PBE run on Ge2SiN4 (P2_1/m), +2% uniaxial strain parallel to [001] finished: mean atomic volume = 12.1 Å3/atom
PBE0@PBE run on Sb3GaSe4Te2, atomically thin sheet, +6% equibiaxial in-plane strain finished: calculated minimum direct band gap = 1.615 eV
r2SCAN run on cementite-type Co3C finished: net spin moment = 0.97 μB/atom
PW91 run on Bi2Se (P-3m1), +1.2% biaxial strain in the (10-10) plane finished: calculated bandgap = 0.00 eV
GLLB-SC run on CdZn5S6 (P3m1), under 1 GPa pressure finished: conduction-band effective mass = 0.21 m_0
CHGNet 0.3.0+D3(BJ) (machine-learned potential) run on Rh2O3(II)-type In2O3, -3.6% uniaxial strain parallel to [001] finished: energy relative to the unstrained structure = 6.789 meV atom⁻¹, σ (uniaxial, tension positive) = -4.864 GPa
r2SCAN+D3(BJ)-ATM run on In2AlGaSb3As (Cm) finished: calculated minimum direct band gap = 0.464 eV
rev-vdW-DF2 run on WMoS2Se2 (P-6m2), -1.2% (0001) biaxial strain finished: wavenumber of the lowest-lying optical phonon at the Brillouin zone centre (negative if imaginary) = 25.81 cm-1
MACE-MPA-0 (machine-learned potential) run on AuAgCd2 (Fm-3m) finished: C11 = 74.06 GPa, C12 = 78.16 GPa, C44 = 37.65 GPa
PBEsol run on ScAl3O6 (R3) finished: G_H = 119.7 GPa, isotropic Young's modulus in the Voigt–Reuss–Hill (VRH) scheme = 303.6 GPa, C11 = 410.1 GPa, C12 = 171.3 GPa, C13 = 115.1 GPa
PBEsol run on Ga4N3As (P3m1) finished: ΔE_f = -0.29 eV/atom
PBEsol run on ZrMoO6 (Pmm2), -3% (100) biaxial strain, out-of-plane dimension fixed finished: DOS within ~0.2 eV of E_F = 0.927 states/eV per atom, energy relative to the unstrained structure = 24.45 meV atom⁻¹, mean biaxial stress (tension positive) = -8.479 GPa
PBE run on Ga3PAsSb (P3m1) finished: unit-cell parameter a = 4.123 angstrom, unit-cell parameter c = 10.11 angstrom, ρ_calc = 4.872 g cm⁻³, average nearest-neighbor distance = 2.470 angstrom
GW (G0W0 from PBE) run on alpha-GeTe (R3m), -2% (0001) biaxial strain (remark: doubtful: the gap is so narrow that the bands may be crossed or inverted) finished: calculated bandgap = 0.08 eV [experiment: unstrained GeTe (R3m): optical gap 0.5 eV]
PBE+D3(BJ) run on WSeTe (P-6m2) finished: mean atomic volume = 22.0 Å3/atom
vdW-DF-C09 run on monoclinic Ag2CO3, +1.5% (100) biaxial strain finished: energy relative to the unstrained structure = 2.157 meV atom⁻¹, mean biaxial stress (tension positive) = 1.964 GPa